First-principles data

| formula | space group | theory | formation energy [eV per atom] |
|---|---|---|---|
| HgZn4S2Te3 | R3m, rhombohedral | PBEsol | -0.4 |